## HgBeTe2 (No. 8)
r²SCAN+rVV10 results
maximum phonon wavenumber: 467 cm⁻¹
highest LO phonon frequency at Γ: 461 cm⁻¹
arithmetic mean of the phonon frequencies: 173 cm⁻¹
Debye temperature from the first moment of the phonon density of states: 333 K
max. phononic bandgap width: 194 cm⁻¹
vibrational zero-point energy: 32.3 meV per atom

## Ti5P3 (No. 193)
r²SCAN results
maximum phonon wavenumber: 427 cm⁻¹
arithmetic mean of the phonon frequencies: 261 cm⁻¹
Debye temperature from the first moment of the phonon density of states: 500 K
max. phononic bandgap width: 0 cm⁻¹
vibrational zero-point energy: 48.5 meV per atom
cv at 298 K: 0.521 J/g·K

## La3MnGaS7 (No. 173)
r²SCAN results
maximum phonon wavenumber: 389 cm⁻¹
highest LO phonon frequency at Γ: 389 cm⁻¹
arithmetic mean of the phonon frequencies: 185 cm⁻¹
Debye temperature from the first moment of the phonon density of states: 355 K
max. phononic bandgap width: 39 cm⁻¹
vibrational zero-point energy: 34.4 meV per atom

## Ca(SCN)2·4H2O (P3221)
r²SCAN+rVV10 results
maximum phonon wavenumber: 3633 cm⁻¹
highest LO phonon frequency at Γ: 3633 cm⁻¹
arithmetic mean of the phonon frequencies: 938 cm⁻¹
Debye temperature from the first moment of the phonon density of states: 1800 K
max. phononic bandgap width: 1310 cm⁻¹
vibrational zero-point energy: 174.5 meV per atom

## SrTi2O5 (No. 63)
r²SCAN results
maximum phonon wavenumber: 757 cm⁻¹
highest LO phonon frequency at Γ: 757 cm⁻¹
arithmetic mean of the phonon frequencies: 353 cm⁻¹
Debye temperature from the first moment of the phonon density of states: 677 K
max. phononic bandgap width: 0 cm⁻¹
vibrational zero-point energy: 65.6 meV per atom

## Ba4In2Se2S5 (No. 127)
r²SCAN+rVV10 results
maximum phonon wavenumber: 367 cm⁻¹
highest LO phonon frequency at Γ: 367 cm⁻¹
arithmetic mean of the phonon frequencies: 145 cm⁻¹
Debye temperature from the first moment of the phonon density of states: 278 K
max. phononic bandgap width: 89 cm⁻¹
vibrational zero-point energy: 27.0 meV per atom

## PdCrSbO6 (P42nm)
r²SCAN+U results
maximum phonon wavenumber: 774 cm⁻¹
arithmetic mean of the phonon frequencies: 416 cm⁻¹
Debye temperature from the first moment of the phonon density of states: 798 K
max. phononic bandgap width: 128 cm⁻¹
vibrational zero-point energy: 77.4 meV per atom
cv at 298 K: 0.423 J/g·K

## BaCaMg2Ge2 (P-3m1)
r²SCAN results
remark: may be too low, without LO-TO splitting
maximum phonon wavenumber: 303 cm⁻¹

## CaCrP2O7 (No. 2)
r²SCAN+U results
maximum phonon wavenumber: 1220 cm⁻¹
highest LO phonon frequency at Γ: 1218 cm⁻¹
arithmetic mean of the phonon frequencies: 486 cm⁻¹
Debye temperature from the first moment of the phonon density of states: 933 K
max. phononic bandgap width: 175 cm⁻¹
vibrational zero-point energy: 90.4 meV per atom

## AlSiTe3 (No. 162)
r²SCAN+rVV10 results
maximum phonon wavenumber: 510 cm⁻¹
arithmetic mean of the phonon frequencies: 173 cm⁻¹
Debye temperature from the first moment of the phonon density of states: 332 K
max. phononic bandgap width: 122 cm⁻¹
vibrational zero-point energy: 32.2 meV per atom
cv at 298 K: 0.263 J/g·K

## NbIrSi (No. 62)
r²SCAN results
remark: may be too low, without LO-TO splitting
maximum phonon wavenumber: 448 cm⁻¹

## Ca2ZnAs2 (No. 36)
r²SCAN results
maximum phonon wavenumber: 263 cm⁻¹
highest LO phonon frequency at Γ: 263 cm⁻¹
arithmetic mean of the phonon frequencies: 155 cm⁻¹
Debye temperature from the first moment of the phonon density of states: 297 K
max. phononic bandgap width: 0 cm⁻¹
vibrational zero-point energy: 28.8 meV per atom

## L12 Ni3Ge
r²SCAN results
maximum phonon wavenumber: 311 cm⁻¹
arithmetic mean of the phonon frequencies: 194 cm⁻¹
Debye temperature from the first moment of the phonon density of states: 372 K
max. phononic bandgap width: 0 cm⁻¹
vibrational zero-point energy: 36.0 meV per atom
cv at 298 K: 0.371 J/g·K

## ZnVO3F (No. 11)
r²SCAN results
maximum phonon wavenumber: 1061 cm⁻¹
highest LO phonon frequency at Γ: 1061 cm⁻¹
arithmetic mean of the phonon frequencies: 361 cm⁻¹
Debye temperature from the first moment of the phonon density of states: 692 K
max. phononic bandgap width: 90 cm⁻¹
vibrational zero-point energy: 67.1 meV per atom

## MgHgSi2P4 (No. 82)
r²SCAN results
maximum phonon wavenumber: 507 cm⁻¹
highest LO phonon frequency at Γ: 507 cm⁻¹
arithmetic mean of the phonon frequencies: 276 cm⁻¹
Debye temperature from the first moment of the phonon density of states: 529 K
max. phononic bandgap width: 47 cm⁻¹
vibrational zero-point energy: 51.3 meV per atom

## Cs2VF4 (I4/mmm)
r²SCAN+U results
maximum phonon wavenumber: 452 cm⁻¹
highest LO phonon frequency at Γ: 449 cm⁻¹
arithmetic mean of the phonon frequencies: 191 cm⁻¹
Debye temperature from the first moment of the phonon density of states: 367 K
max. phononic bandgap width: 14 cm⁻¹
vibrational zero-point energy: 35.6 meV per atom

## NaMgSb (No. 129)
r²SCAN+rVV10 results
maximum phonon wavenumber: 301 cm⁻¹
highest LO phonon frequency at Γ: 288 cm⁻¹
arithmetic mean of the phonon frequencies: 146 cm⁻¹
Debye temperature from the first moment of the phonon density of states: 281 K
max. phononic bandgap width: 24 cm⁻¹
vibrational zero-point energy: 27.2 meV per atom

## CaNi2O3(O2) (No. 59)
r²SCAN+U results
remark: may be too low, without LO-TO splitting
maximum phonon wavenumber: 837 cm⁻¹

## K2NiF4-type Ca2SiO4
r²SCAN results
maximum phonon wavenumber: 880 cm⁻¹
highest LO phonon frequency at Γ: 835 cm⁻¹
arithmetic mean of the phonon frequencies: 404 cm⁻¹
Debye temperature from the first moment of the phonon density of states: 774 K
max. phononic bandgap width: 0 cm⁻¹
vibrational zero-point energy: 75.1 meV per atom

## Al2S3 (No. 9)
r²SCAN results
maximum phonon wavenumber: 559 cm⁻¹
highest LO phonon frequency at Γ: 559 cm⁻¹
arithmetic mean of the phonon frequencies: 285 cm⁻¹
Debye temperature from the first moment of the phonon density of states: 547 K
max. phononic bandgap width: 24 cm⁻¹
vibrational zero-point energy: 53.1 meV per atom

## Ba2SrSb2 (P-3m1)
r²SCAN+rVV10 results
maximum phonon wavenumber: 145 cm⁻¹
highest LO phonon frequency at Γ: 145 cm⁻¹
arithmetic mean of the phonon frequencies: 84 cm⁻¹
Debye temperature from the first moment of the phonon density of states: 160 K
max. phononic bandgap width: 0 cm⁻¹
vibrational zero-point energy: 15.5 meV per atom

## Cu2HgSnS4 (No. 31)
r²SCAN results
remark: may be too low, without LO-TO splitting
maximum phonon wavenumber: 353 cm⁻¹

## Ba2LaMnSe5 (No. 36)
r²SCAN+rVV10 results
remark: may be too low, without LO-TO splitting
maximum phonon wavenumber: 255 cm⁻¹

## BiCu2F6 (C2/m)
r²SCAN results
remark: may be too low, without LO-TO splitting
maximum phonon wavenumber: 472 cm⁻¹